DFT-r2SCAN predicts that Ag2CuTaTe4 in P-42m has a density ρ of 6.523 g/cm^3, an average nearest-neighbor distance of 2.637 Å, a cell parameter a of 6.398 Å, a c-axis lattice parameter of 6.036 Å and an average distance from the Ta site to its 4 nearest neighbors of 2.676 Å.
DFT-r2SCAN predicts that Sc3In3GaN7 in R3m has a density ρ of 6.598 g/cm^3, an average nearest-neighbor distance of 2.245 Å, a cell parameter a of 3.215 Å, a c-axis lattice parameter of 54.59 Å and an average distance from the Ga site to its 6 nearest neighbors of 2.191 Å.
DFT-r2SCAN predicts that WMoRu in P4/nmm has a density ρ of 13.74 g/cm^3, an average nearest-neighbor distance of 2.602 Å, a cell parameter a of 3.156 Å, a c-axis lattice parameter of 9.243 Å and an average distance from the W site to its 14 nearest neighbors of 2.881 Å.
DFT-r2SCAN gives InGa2AsP2 in I-4m2 a density ρ of 4.742 g/cm^3, an average nearest-neighbor distance of 2.424 Å, a cell parameter a of 4.002 Å, a c-axis lattice parameter of 17.10 Å and an average distance from the P site to its 4 nearest neighbors of 2.461 Å.
DFT-r2SCAN gives W3MoRu2 in P4/mmm a density ρ of 15.48 g/cm^3, an average nearest-neighbor distance of 2.692 Å, a cell parameter a of 3.201 Å, a c-axis lattice parameter of 8.898 Å and a d_avg (W site to first-shell neighbours) of 2.847 Å.
DFT-r2SCAN gives NbMoRh2Al4 in P-4m2 a density ρ of 6.972 g/cm^3, an average nearest-neighbor distance of 2.671 Å, a cell parameter a of 3.770 Å, a c-axis lattice parameter of 8.423 Å and an average distance from the Rh site to its 12 nearest neighbors of 2.778 Å.
DFT-r2SCAN predicts that Ba2Mg3O5 in Immm has a density ρ of 4.976 g/cm^3, an average nearest-neighbor distance of 2.184 Å, a cell parameter a of 3.667 Å, a b lattice parameter of 4.156 Å, a c-axis lattice parameter of 18.72 Å and an average bond length from Ba to its 8 closest atoms of 2.820 Å.
DFT-PBEsol gives In4GaPSb4 in R3m a density ρ of 5.523 g/cm^3, an average nearest-neighbor distance of 2.687 Å, a cell parameter a of 4.461 Å, a c-axis lattice parameter of 54.80 Å and an average distance from the Ga site to its 4 nearest neighbors of 2.689 Å.
DFT-r2SCAN gives Y2ScN2 in Cm a density ρ of 4.894 g/cm^3, an average nearest-neighbor distance of 2.312 Å, a cell parameter a of 17.95 Å, a b lattice parameter of 3.405 Å, a c-axis lattice parameter of 5.895 Å and a β angle of the conventional unit cell of 109.1 degrees.
DFT-r2SCAN gives AgInSeTe in I212121 a density ρ of 5.754 g/cm^3, an average nearest-neighbor distance of 2.684 Å, a cell parameter a of 6.288 Å, a b lattice parameter of 6.395 Å, a c-axis lattice parameter of 12.32 Å and an average distance from the In site to its 4 nearest neighbors of 2.715 Å.
r²SCAN+rVV10 gives Sn2SSe2Te in P3m1 a density ρ of 5.697 g/cm^3, an average nearest-neighbor distance of 2.720 Å, a cell parameter a of 3.847 Å, a c-axis lattice parameter of 12.62 Å and a d_avg (Sn site to first-shell neighbours) of 2.690 Å.
DFT-r2SCAN gives BaCa4O5 in C2/m a density ρ of 4.103 g/cm^3, an average nearest-neighbor distance of 2.362 Å, a cell parameter a of 11.62 Å, a b lattice parameter of 3.479 Å, a c-axis lattice parameter of 8.680 Å and a β angle of the conventional unit cell of 119.4 degrees.
DFT-r2SCAN gives Sn5Pb3O12 in P1 a density ρ of 7.902 g/cm^3, an average nearest-neighbor distance of 2.116 Å, a cell parameter a of 5.519 Å, a b lattice parameter of 7.487 Å, a c-axis lattice parameter of 7.858 Å and an average bond length from Pb to its 6 closest atoms of 2.361 Å.
DFT-r2SCAN gives Cu2CdPbS2Se2 in Fmm2 a density ρ of 5.859 g/cm^3, an average nearest-neighbor distance of 2.403 Å, a cell parameter a of 8.128 Å, a b lattice parameter of 8.175 Å, a c-axis lattice parameter of 11.41 Å and an average distance from the Pb site to its 4 nearest neighbors of 2.661 Å.
DFT-HSE06 gives Pb3SrNb2O9 in P-3m1 a density ρ of 7.273 g/cm^3, an average nearest-neighbor distance of 2.106 Å, a cell parameter a of 5.836 Å, a c-axis lattice parameter of 8.043 Å and a d_avg (Pb site to first-shell neighbours) of 2.826 Å.
DFT-r2SCAN gives ScAu3Al2 in P4/mmm a density ρ of 11.17 g/cm^3, an average nearest-neighbor distance of 2.772 Å, a cell parameter a of 3.217 Å, a c-axis lattice parameter of 9.913 Å and an average distance from the Au site to its 14 nearest neighbors of 2.999 Å.
DFT-r2SCAN gives NbVB2 in Pmc2_1 a density ρ of 6.675 g/cm^3, an average nearest-neighbor distance of 2.065 Å, a cell parameter a of 3.071 Å, a b lattice parameter of 4.526 Å, a c-axis lattice parameter of 5.923 Å and an average distance from the V site to its 7 nearest neighbors of 2.336 Å.
Experiment gives BiTaO4 (phase not stated) a density of 9.149 g/cm³ (from XRD lattice parameters). DFT-r2SCAN predicts that bismuth tantalate in C2/c has a density ρ of 9.530 g/cm^3, an average nearest-neighbor distance of 1.994 Å, a cell parameter a of 7.106 Å, a b lattice parameter of 11.19 Å, a c-axis lattice parameter of 5.042 Å and a β angle of the conventional unit cell of 127.9 degrees.
DFT-PBEsol predicts that LiFeI4 in I-4 has a density ρ of 4.302 g/cm^3, an average nearest-neighbor distance of 2.561 Å, a cell parameter a of 6.192 Å, a c-axis lattice parameter of 11.49 Å and an average distance from the Li site to its 4 nearest neighbors of 2.743 Å.
DFT-HSE06 gives CaAg2S2 in I4_1/amd a density ρ of 4.827 g/cm^3, an average nearest-neighbor distance of 2.484 Å, a cell parameter a of 5.913 Å, a c-axis lattice parameter of 12.59 Å and an average distance from the Ca site to its 6 nearest neighbors of 2.927 Å.
DFT-HSE06 gives RbKLiTiOF5 in Imm2 a density ρ of 3.485 g/cm^3, an average nearest-neighbor distance of 2.081 Å, a cell parameter a of 5.845 Å, a b lattice parameter of 5.864 Å, a c-axis lattice parameter of 8.074 Å and an average distance from the Li site to its 6 nearest neighbors of 2.181 Å.
DFT-r2SCAN predicts that Ti5CN4 in P-6m2 has a density ρ of 5.124 g/cm^3, an average nearest-neighbor distance of 2.147 Å, a cell parameter a of 2.915 Å, a c-axis lattice parameter of 13.54 Å and an average distance from the Ti site to its 6 nearest neighbors of 2.160 Å.
DFT-PBEsol predicts that TiRuAuSn in I-4m2 has a density ρ of 11.87 g/cm^3, an average nearest-neighbor distance of 2.830 Å, a cell parameter a of 4.057 Å, a c-axis lattice parameter of 7.895 Å and an average distance from the Au site to its 12 nearest neighbors of 2.843 Å.
DFT-r2SCAN gives CsTlCu2Br3Cl in P1 a density ρ of 4.504 g/cm^3, an average nearest-neighbor distance of 2.475 Å, a cell parameter a of 6.751 Å, a b lattice parameter of 7.048 Å, a c-axis lattice parameter of 7.173 Å and an average distance from Cl to the nearest atom of 2.125 Å.